Computed values

compound & symmetry & case & theory & remark & result & measured \\
\hline
cubic BaSe(100) on top of tetragonal SrO2(001) & - & - & r²SCAN+rVV10 with HSE06 band edges & - & valence band step from SrO2 to BaSe 1.28 eV; conduction band step from SrO2 to BaSe -0.761 eV & - \\
cubic BaO(100) on top of orthorhombic CsPbBr3(010) & - & - & r²SCAN+rVV10 with HSE06 band edges & - & valence band step from CsPbBr3 to BaO -0.600 eV; conduction band step from CsPbBr3 to BaO 0.959 eV & - \\
Sr2SiB2O7 & P-42_1m & - & PBE0 & - & electronic band gap at the PBE0 level 7.71 eV & - \\
HfSi on GaP(001) & - & - & r²SCAN with HSE06 band edges & this method failed a lab check: a barrier's change between two contacts on one III–V crystal; this method failed a lab check: a barrier's change between two nitrides or other such compounds on Si or Ge & E_c − E_F at the interface 1.15 eV; E_F − E_v at the interface 1.09 eV & - \\
rhombohedral Al2O3(01-12) on top of hexagonal GaN(10-10) & - & - & r²SCAN+rVV10 with HSE06 band edges & - & valence band step from GaN to Al2O3 -2.03 eV; conduction band step from GaN to Al2O3 2.97 eV & the interface of GaN with Al2O3: valence band offset = 1.2 eV (GaN's edge is the higher, ALD Al2O3, F-N plot), conduction band offset = 2 eV (Al2O3's edge is the higher, ALD film, XPS) \\
anti-ThCr2Si2-type La2BiO2(101) grown on cubic Rb2O(111), fit 2 & - & - & r²SCAN+rVV10 & - & shortest distance across the interface 2.18 angstrom; dipole potential step across the interface 1.14 eV & - \\
interface of NaSbO3 with BiGaO3 grown on NdGaO3(001) & - & - & a dielectric-dependent hybrid + SOC & - & valence band step from BiGaO3 to NaSbO3 -1.81 eV; theoretical bandgap of NaSbO3 3.60 eV; theoretical bandgap of BiGaO3 3.33 eV & - \\
tetragonal ZrO2(100) grown on tetragonal MnO2(100) & - & - & r²SCAN+rVV10 & - & interfacial work of separation 0.802 J m⁻²; shortest distance across the interface 2.25 angstrom; dipole potential step across the interface -1.30 eV & - \\
1T'-MoTe2(001) on top of orthorhombic AlGaN2(100) [wurtzite (11-20)], fit 3 & - & - & r²SCAN+rVV10 with HSE06 band edges & this method failed a lab check: a barrier's change between two metals on one substrate & E_c − E_F at the interface 2.43 eV; E_F − E_v at the interface 1.96 eV & - \\
hexagonal WC(10-10) grown on cubic VN(100) & - & - & r²SCAN+rVV10 & - & interfacial work of separation 3.87 J m⁻²; shortest distance across the interface 2.17 angstrom; Φ(WC) − Φ(VN) 1.64 eV & - \\
CoNi3 intermetallic & Pmma & (021) surface plane & r²SCAN & - & WF 4.8 eV & - \\
interface of KTaxSb1−xO3 (x = 0.5) with AgTaO3 grown on NdScO3(001) & - & - & a dielectric-dependent hybrid + SOC & this method failed a lab check: barrier for electrons & conduction band step from KTa0.5Sb0.5O3 to AgTaO3 -0.595 eV & - \\